Simulation summary

Formula; Symmetry; Case; Method; Remark; Result
2H-tantalum(IV) selenide; P6_3/mmc, no. 194; under uniaxial strain of -3% in the [11-20] direction; LDA (VWN); -; near-Fermi-level density of states (DOS, window half-width ≈ 0.2 eV) 0.814 states/eV per atom
In4N2AsSb; P-4m2, no. 115; under uniaxial strain of +1% in the [100] direction; GAM; -; near-Fermi-level density of states (DOS, window half-width ≈ 0.2 eV) 0.249 states/eV per atom
aluminium; Pm-3n, no. 223; -; r²SCAN; doubtful; near-Fermi-level density of states (DOS, window half-width ≈ 0.2 eV) 0.356 states/eV per atom
Cu2MnAlO4; P-3m1, no. 164; -; LDA; -; "near-Fermi-level density of states (DOS, window half-width ≈ 0.2 eV) 0.369 states/eV per atom; near-E_F spin polarization -34.63 %; largest local spin magnetic moment μ_spin 2.191 Bohr magnetons"